Computed values

[GGA-PBEsol] Ni₂CuMg₅O₈ (P4/mmm) (remark: doubtful): C44 = 103.7 GPa, Hill-averaged Poisson ratio = 0.254, speed of sound (longitudinal, polycrystalline) = 7.955 km/s, aggregate shear-wave velocity VS = 4.571 km/s, elastic Debye temperature θD = 722.6 K
[MACE-MPA-0 (machine-learned potential)] Ga₅InP₂As₄ (P3m1): C44 = 26.96 GPa, Hill-averaged Poisson ratio = 0.290, Vickers hardness (empirical model) = 4.880 GPa, speed of sound (longitudinal, polycrystalline) = 4.765 km/s, aggregate shear-wave velocity VS = 2.592 km/s, elastic Debye temperature θD = 299.6 K
[PET-MAD-S 1.6 (machine-learned potential)] MgHg2WN4 (I-42m): C44 = 34.54 GPa, Hill-averaged Poisson ratio = 0.351, speed of sound (longitudinal, polycrystalline) = 4.110 km/s, aggregate shear-wave velocity VS = 1.966 km/s, elastic Debye temperature θD = 266.9 K
[MACE-MPA-0+D3(BJ) (machine-learned potential)] GaAlAg₂O₄ (R3̄m): C44 = 25.51 GPa, Hill-averaged Poisson ratio = 0.327